DFT results

Calculations on MgZn23Zr6 (Fm-3m) with r²SCAN yield an ε″ (interband, 3 eV) of 17 and an ε″ (interband, 5 eV) of 11.
With r²SCAN+U, we obtain for KNaNpO3 (P21/m) a saturation magnetic polarisation J_s of 0.35 T.